First-principles data

When the (100) surface of In₂SiS₃ (space group P1̄) (terminated by In over S, from the bulk band edges) is calculated with DFT-HSE06, the electron affinity is 3.19 eV. When the (100) surface of MgIn2F4 (space group C2/c) (ending in In over F, from the bulk band edges) is calculated with DFT-r2SCAN, the electron affinity is 2.46 eV. When the (101) surface of ErSF (space group P4/nmm) (terminated by S over F, from the bulk band edges) is calculated with DFT-r2SCAN (remark: 4f levels left out), the electron affinity is 4.91 eV. We ran DFT-r2SCAN on the (101) surface of Bi2Cu2O2TeSe (space group P4mm) (ending in Se over Cu, from the bulk band edges) and found that its electron affinity is 4.64 eV. We ran DFT-r2SCAN on the (112̄0) surface of CaIn₂SnO₆ (space group R3) (terminated by O over O and O, from the bulk band edges) and found that its electron affinity is 4.95 eV. When the (112̄3) surface of huntite (CaMg₃(CO₃)₄) (terminated by O (out of 3 O) over half a layer of Mg, C, 2 O, half a layer of O, O, half a layer of C, Mg, 3 O, half a layer of O and C, from the bulk band edges) is calculated with DFT-HSE06, the electron affinity is 0.95 eV. We ran DFT-HSE06 on the (100) surface of orthorhombic FeGaO3 (space group Pna21) (ending in 3 O over Fe2Ga2O3, from the bulk band edges) and found that its electron affinity is 4.29 eV. We ran DFT-HSE06 on the (100) surface of MgSc₂S₄ thiospinel (terminated by half a layer of Mg over 2 S, from the bulk band edges) and found that its electron affinity is 3.70 eV. We ran DFT-r2SCAN on the (001) surface of Ba₂TbNbO₆ (space group I4/m) (terminated by TbNbO₄ over O, from the bulk band edges) (remark: 4f levels left out) and found that its electron affinity is 1.97 eV. We ran DFT-r2SCAN on the (100) surface of K₃NpO₄(OH)₂·2H₂O (space group P2₁/c) (terminated by H over O and K, from the bulk band edges) and found that its electron affinity is 2.57 eV. We ran DFT-r2SCAN on the (10-11) surface of calcite-type GaBO3 (space group R-3c) (ending in half a plane of Ga over O, from the bulk band edges) and found that its electron affinity is 3.80 eV. We ran DFT-HSE06 on the (101) surface of KNaNdNbO5 (space group P4/nmm) (ending in half a plane of Na over half a plane of Na and 2 O, from the bulk band edges) (remark: 4f levels left out) and found that its electron affinity is 0.30 eV. When the (101̄4) surface of ScAl(BO₃)₂ (space group R3̄) (terminated by O over O and B, from the bulk band edges) is calculated with DFT-HSE06, the electron affinity is 2.26 eV. We ran DFT-HSE06 on the (110) surface of Ca3BN3 (space group P4/mmm) (ending in Ca3BN3 over Ca3BN3, from the bulk band edges) and found that its electron affinity is 1.53 eV. We ran DFT-r2SCAN on the (110) surface of LiSr₄Si₄N₈F (space group P4nc) (terminated by half a layer of N over Si, from the bulk band edges) and found that its electron affinity is 1.39 eV. When the (001) surface of La₂TiO₅ (space group Pnma) (terminated by O over La, from the bulk band edges) is calculated with DFT-r2SCAN, the electron affinity is 1.52 eV. We ran DFT-HSE06 on the (133̄) surface of Cd₃Se₂S (space group Cc) (terminated by Cd₃Se₂S over Cd₃Se₂S, from the bulk band edges) and found that its electron affinity is 4.69 eV. When the (011) surface of C₉H₁₁Cu₂N₁₅ (space group P1̄) (terminated by N (out of HN) over H, H, HN, H (out of HN) and C₂H, from the bulk band edges) is calculated with DFT-HSE06, the electron affinity is 3.19 eV. We ran DFT-HSE06 on the (100) surface of monoclinic Y₂WO₆ (terminated by half a layer of YO₂ over O, from the bulk band edges) and found that its electron affinity is 2.65 eV. When the (011̄) surface of C₁₄H₁₄CuN₄O₈ (space group P1̄) (terminated by H over H (out of CH), C (out of CH), O, H (out of CH), CN, C (out of CH) and CH, from the bulk band edges) is calculated with DFT-HSE06, the electron affinity is 1.87 eV. When the (110) surface of Ag₂CuAsS₄ (space group I4̄) (terminated by S over AgCu, from the bulk band edges) is calculated with DFT-HSE06, the electron affinity is 5.21 eV. When the (112̄0) surface of BaSrAs₂ (space group P6̄2m) (terminated by 2 Ba over Ba, from the bulk band edges) is calculated with r2SCAN+rVV10, the electron affinity is 1.24 eV. When the (101) surface of As₂SeS₂ (space group P2₁/c) (terminated by AsSeS over As₂S₂, from the bulk band edges) is calculated with r2SCAN+rVV10, the electron affinity is 4.65 eV. We ran DFT-HSE06 on the (210) surface of MgCd3S4 (space group P-43m) (ending in Cd (out of MgCd) over half a plane of S, half a plane of Cd and 2 S, from the bulk band edges) and found that its electron affinity is 3.77 eV.